compound; case; method; result
gallium nitride (GaN); Be_Ga-Be_Ga pair, charge -1, spin 1/2, about Cs symmetry, nucleus: Ga with 4 N at 1.93 to 1.96 Å, 1.94 Å from the atom with the most spin, mean of 2 alike; PBEsol on HSE06 geometries; "nuclear quadrupole coupling constant (NQCC) of gallium-69 11.3 MHz; atomic spin population (Voronoi partitioning) -0.002 electrons"
beta-gallium(III) oxide; C_O-Ca_Ga pair, charge 0, spin 1/2, on the O site with 3 Ga at a mean 1.91 Å and the Ga site with 6 O at a mean 2.00 Å, about C1 symmetry, nucleus: Ga with 6 O at 1.90 to 2.08 Å, 4.45 Å from the atom with the most spin; HSE06; "nuclear quadrupole coupling constant (NQCC) of gallium-69 -11.5 MHz; EFG asymmetry (Vxx − Vyy)/Vzz 0.56; atomic spin population (Voronoi partitioning) 0.002 electrons; PAW-sphere s spin population of the atom 0.001 electrons; spin-up minus spin-down p occupation in the atom's PAW sphere 0.001 electrons; Nd↑ − Nd↓ in the atom's PAW sphere 0.001 electrons"